We ran HSE06 on r²SCAN+rVV10 geometries on ZrO₂ (polar orthorhombic Pca2₁) doped with Be on 3.12% of the cation sublattice and charge-balanced by vacancies on 1.56% of O sites ((111) film at +2% biaxial strain, one quasi-random Zr31BeO63 cell, uniform polarization reversal through the tetragonal structure) (remark: not checked against measurements) and found that its ferroelectric switching barrier is 33.5 meV per formula unit.

We ran r²SCAN-D4//ωB97X-D3(BJ) on the gas-phase dissociative electron attachment e⁻ + Pt(OH)(hfac) → Pt(OH)⁻ + hfac (hfac: hexafluoroacetylacetonato) (remark: not checked against measurements) and found that its Eth (thermochemical, 0 K) is 1.96 eV.

When the second intermediate in the aqueous cleavage of the Si-N bond of SiF3-N(CH3)2 (a cluster model of SiCN) by water (3 further explicit waters, in pure water, associative path; at this point: adduct) is calculated with ωB97M-V/SMD//B3LYP-D4, the WBI of the Si–N bond to the leaving group is 0.70, the IAO net charge q(Si) of the central atom is 1.95 e, the charge of the departing N atom in the intrinsic atomic orbital basis is -0.70 e and the Wiberg bond order of the new Si–O bond is 0.65.

When a vacant indium site adjacent to the hydrogen interstitial in CuAu-type InGaAs₂ (In and Ga in alternate (001) planes (the real alloy is mostly random), charge -2, Cs symmetry, local vibrational mode: the highest of 3, mainly a stretch of As-H) is calculated with r2SCAN meta-GGA, the harmonic frequency is 2154 1/cm, the harmonic wavenumber for a supercell of 64 lattice sites with single-k-point sampling is 2187 1/cm and the harmonic LVM frequency ω after D-for-H substitution at the defect is 1533 1/cm.

We ran HSE06 hybrid DFT on W_Zn + H near the interface of amorphous Al₂O₃ on amorphous InGaZn₄O₇ (6.9 Å into the amorphous InGaZn4O7 from interface 1) (remark: one site in one model) and found that its net magnetic moment (spin only) in charge state +4 is 1 μ_B and its largest Hirshfeld-projected spin on any one atom, an W atom, charge state +4 is 0.74 μ_B.

When cadmium at the gallium position adjacent to a gallium interstitial in GaN (charge +1, spin 1/2, about Cs symmetry, nucleus: N with 4 Ga at 1.94 to 1.95 Å, 4.88 Å from the atom with the most spin) is calculated with r²SCAN on HSE06 geometries (remark: this charge is never the stable one), the atomic spin population (Voronoi partitioning) is 0.008 electrons.

When an O atom (neighbours Zn at 1.95 Å (which has 5 O), In at 2.08 Å (5 O), In at 2.10 Å (5 O); 2.4 Å from the defect) at interstitial H (charge -1; as H on metal; nearest metals In at 1.9 Å, In at 2.5 Å, In at 2.5 Å, Zn at 2.5 Å and Ga at 2.7 Å) in amorphous In-Ga-Zn-O (In:Ga:Zn = 2:1:3) is calculated with LAK on r²SCAN geometries (remark: such values missed their lab check; a learned potential made the glass; usually not the lowest form at this charge), the oxygen-17 quadrupolar coupling C_Q is 2.68 MHz and the η (EFG) is 0.71.

We ran PBEsol ΔSCF on r²SCAN+rVV10 geometries on a Cl atom (bonded to W, and to Ta of the surface; Cl-W 2.51 Å, Cl-surface Ta 2.46 Å; one of 2 alike) of intact adsorbed WCl5 on bare cubic TaN(100), distorted (coverage 0.65 per nm²) (remark: not checked against measurements; the thin slab distorts; the surface is metastable, as it has a lower form; the slab is probably too thin, so it may be 0.4 eV off) and found that its Cl 2p3/2 binding energy shift relative to Cl bonded to H in gas-phase HCl (work function of the adsorbate-free surface added) is -4.63 eV.

We ran transition-state theory with Eckart tunneling on r²SCAN-D4//ωB97X-D3(BJ) on the gas-phase protolysis Sc(Me-amd)Cp2 + HCOOH → Sc(Me-amd)(HCOO)Cp + CpH (Me-amd: N,N'-dimethylacetamidinate) (remark: the same calculation in ωB97M-V missed its lab check on rates) and found that its log10(k∞/cm³ molecule⁻¹ s⁻¹) at 100 °C is -15.5, its log10(k∞/cm³ molecule⁻¹ s⁻¹) at 200 °C is -15.4, its log10(k∞/cm³ molecule⁻¹ s⁻¹) at 300 °C is -15.3 and its log10(k∞/cm³ molecule⁻¹ s⁻¹) at 400 °C is -15.1.

When a regular O atom (as a self-trapping site) near the interface of amorphous HfO2 on amorphous SiO2 (0.6 Å into the amorphous HfO2 from interface 2, at a site bonded to 1 Hf + 1 Si) is calculated with HISS (remark: one site in one model; the glass itself may hold the carrier; the same calculation in HSE06 missed its lab check), the trap energy ET − EV for the +1/0 transition, with respect to the a-HfO₂ valence band is 0.66 eV.

When the reaction OH* → O* + H* (ligand's decomposition on a metal; following H2O → OH* + H) on bare Cu(111) (0.88 nm² cell) is calculated with r²SCAN+rVV10, the zero-point correction to the activation barrier is -0.20 eV and the ΔZPE of reaction is -0.10 eV.

When wurtzite Al0.75Sc0.25N with O on 6.25% of the anion sites and compensating vacancies on 2.08% of the cation sites ((0001) film at +1% biaxial strain, one quasi-random Al35Sc12N45O3 cell, uniform polarization reversal through the layered hexagonal structure) is calculated with HSE06 on r²SCAN+rVV10 geometries, the calculated band-gap energy (at the transition state) is 3.10 eV.

When the reaction CoCp(CO)2 → Co(C5H5)(CO)* + CO* (dissociative adsorption) on clean Ti(0001) (1.19 nm² cell) is calculated with r²SCAN+rVV10 (remark: not checked against measurements; may bind too weakly, as it quenches the slab's magnetism in r2SCAN+rVV10; r2SCAN+rVV10's magnetism here may be an artefact), the E_ads of the unreacted molecule (negative = bound) is -7.35 eV.

We ran r²SCAN ΔSCF on r²SCAN+rVV10 geometries on a C atom (in a molecule with no bond to the surface; bonded to H and 2 C; one of 4 alike) of intact adsorbed benzotriazole on am-SiO₂ with a surface concentration of 4.1 Si-CH₃ moieties per nm² (coverage 0.69 per nm²) (remark: not checked against measurements; one small patch, and a learned potential made the glass) and found that its core-level C 1s binding-energy shift (relative to C bonded to H and 2 C in gaseous benzotriazole, a mean over 4 such atoms) is -1.31 eV, its initial-state part of the C 1s shift (relative to C bonded to H and 2 C in gaseous benzotriazole, a mean over 4 such atoms) is -0.45 eV and its final-state (screening) part of the C 1s shift (relative to C bonded to H and 2 C in gaseous benzotriazole, a mean over 4 such atoms) is -0.86 eV.

We ran HSE06-D3(BJ)//r²SCAN+rVV10 on the etch step CF3I(g) → CF3 (on 1 S) + I (on 1 Zn) (CF3I breaking its C-I bond) on bare zinc-blende ZnS(110) (1.22 nm² cell) (remark: not checked against measurements) and found that its adsorption energy E_ads prior to reaction, with negative values for exothermic adsorption is -0.67 eV and its reaction energy ΔEr from the isolated reactants to the product is -1.07 eV.

When an O atom (bonded to 2 In and 2 Zn; 3.54 Å from the defect) at an O vacancy with one H 2.2 Å away (charge -1; as H on metal; the missing O was bonded to 3 In and 1 Ga; the metals nearest to the vacant site are Ga at 1.6 Å, In at 2.2 Å, In at 2.5 Å, In at 2.5 Å and Ga at 3.4 Å) in amorphous In-Ga-Zn oxide (In:Ga:Zn = 2:1:2) is calculated with HSE06 on r²SCAN geometries (remark: such values missed their lab check; a learned potential made the glass; it may ionize in a larger cell; metals trap two of the electrons, and in HSE06 such forms are almost never as stable as charge +1; the sign means little, as η is near 1), the oxygen-17 quadrupolar coupling C_Q is -2.37 MHz.

We ran r²SCAN with semicore states on a Zn atom (bonded to 4 O at 1.89 to 2.12 Å) in amorphous In-Ga-Zn oxide (In:Ga:Zn = 1:3:6) (defect-free, quenched sample 7) (remark: such values missed their lab check; a learned potential made the glass) and found that its C_Q(⁶⁷Zn) is -23.2 MHz.

When a Zn atom (bonded to 4 O; 3.34 Å from the defect) at an O vacancy with two H 3.4 and 5.8 Å away (charge +2; as one H on metal and a hydroxyl; the missing O was bonded to 2 Ga and 1 Zn; the metals nearest to the vacant site are Ga at 1.7 Å, Ga at 2.0 Å, Zn at 2.2 Å, Ga at 3.3 Å and Zn at 3.4 Å) in gallium zinc oxide (amorphous, 2 Ga per 1 Zn) is calculated with HSE06 on r²SCAN geometries (remark: such values missed their lab check; a learned potential made the glass; includes a lasting rearrangement of the glass), the C_Q(⁶⁷Zn) is -14.1 MHz.

When strontium at the hafnium position adjacent to the copper interstitial in monoclinic HfO₂ (charge +2, spin 1/2, about C1 symmetry, nucleus: Hf with 7 O at 2.03 to 2.26 Å, 3.12 Å from the atom with the most spin) is calculated with HSE06 hybrid DFT (remark: the isotropic part lacks core polarization), the principal component of A(¹⁷⁷Hf) with the smallest absolute value is -6.15 MHz, the principal component of A(¹⁷⁷Hf) with the second-largest magnitude is -6.23 MHz and the largest-magnitude principal value of the ¹⁷⁷Hf hyperfine tensor is -7.11 MHz.

When an O atom (bonded to 3 In and 1 Zn; 3.88 Å from the defect) at an O vacancy holding two H (charge +2; as one H on metal and a hydroxyl; the missing O was bonded to 4 In; nearest metals In at 1.9 Å, In at 2.0 Å, In at 2.4 Å, In at 2.6 Å and In at 3.3 Å) in indium zinc oxide (amorphous, 2 In per 1 Zn) is calculated with HSE06 on r²SCAN geometries (remark: such values missed their lab check; a learned potential made the glass; includes a lasting rearrangement of the glass), the oxygen-17 quadrupolar coupling C_Q is 3.74 MHz.

We ran harmonic transition-state theory on r²SCAN+rVV10//rev-vdW-DF2 on the reaction MoO2(acac)2* → MoO2(CH3C(O)CHC(CH2)O)(acac)* + H* on Mo(321) precovered with 5.4 Al per nm² (1.67 nm² cell, acac: acetylacetonate) (remark: the same calculation in rev-vdW-DF2 missed its lab check on clean surfaces' barriers; may be too fast, as any rise to the separated fragments isn't counted) and found that its log10(k1/s⁻¹), forward step, T = 200 °C is 12.1, its log10(k1/s⁻¹), forward step, T = 300 °C is 12.3, its log10(k1/s⁻¹), forward step, T = 400 °C is 12.4 and its log10 of the reactive sticking coefficient at 300 °C is 0.0.

When the removal of one surface atom as AlCl3(g) on HCl-modified AlN(0001) (8.0 HCl adsorbed per nm², top Al initially 75% NH₂-capped and 25% NH₃-capped) (1.00 nm² cell) is calculated with r²SCAN+rVV10 (remark: not checked against measurements; an upper bound; the polar slab has an unscreened field), the energy of removal at the most favourable site found, using surface ligands where any are needed is 6.73 eV.

When heavily antimony-doped GaN (P63mc, 6.25% of the nitrogen replaced, 2.7×10²¹ dopant atoms/cm³) (periodic array of neutral dopants, at the undoped r2SCAN lattice, no spin-orbit coupling) is calculated with LAK on r²SCAN geometries (remark: not checked against measurements; the valence band edge is ill-defined), the calculated mean energy of the second-lowest impurity band in the gap relative to the VBM is 0.92 eV, the calculated lowest energy of the second-lowest impurity band in the forbidden gap, measured from the valence-band maximum is 0.63 eV, the calculated top of the second-lowest impurity-state band lying in the gap relative to the valence band maximum is 2.19 eV, the occupation of the second-lowest in-gap impurity band is 100 %, the Sb weight of the second-lowest in-gap impurity band is 40 % and the percentage of the second-lowest in-gap impurity band on the neighbors of Sb is 20 %.

When H interstitial in amorphous In-Ga-Zn-O (In:Ga:Zn = 4:1:1) (mean over samples) is calculated with DD-PBE0 + transition-state theory with r²SCAN prefactors (remark: a learned potential made the glass; the activation energy is too high, to judge by measurements), the log10 of the effective defect diffusivity in cm²/s at 100 °C, Fermi level at the conduction band minimum, including trapping at charge -1 is -18.9, the log10 of the effective defect diffusivity in cm²/s at 200 °C, Fermi level at the conduction band minimum, including trapping at charge -1 is -15.2 and the log10 of the effective defect diffusivity in cm²/s at 300 °C, Fermi level at the conduction band minimum, including trapping at charge -1 is -12.8.